First-principles data

Task: estimate the rev-vdW-DF2//r²SCAN+rVV10 result for adsorbed Mo(C6H6)2 on amorphous SiO2 at an OH coverage of 4.1 groups per nm² (0.69 intact molecules per nm²) (remark: the same calculation in r2SCAN+rVV10 missed its lab check; one small patch, and a learned potential made the glass; the surface is metastable, as it has a lower form).
Answer: adsorption energy E_ads (negative = exothermic) -0.94 eV

Task: estimate the ωB97M-V//r²SCAN+rVV10 result for SiMe3(NEt2) adsorbed on hydroxylated monoclinic HfO2(-111), with 2.3 terminal OH and 2.3 bridging OH per nm² (0.76 intact molecules per nm²) (remark: not checked against measurements).
Answer: adsorption energy E_ads (negative = exothermic) -1.10 eV

Task: estimate the RPA@PBEsol//r²SCAN+rVV10 result for SiH4 on an unpassivated Si(100) wafer surface, p(2×2) with buckled dimers (0.85 intact molecules per nm²) (remark: not checked against measurements; at best metastable, as a reacted form is lower in r2SCAN+rVV10).
Answer: adsorption energy E_ads (negative = exothermic) -0.22 eV

Task: estimate the r²SCAN+rVV10 result for H2O adsorbed on chlorinated α-Al2O3(0001), with 5.1 terminal Cl and 5.1 bridging OH per nm² (0.73 intact molecules per nm²) (remark: not checked against measurements).
Answer: adsorption energy E_ads (negative = exothermic) -0.86 eV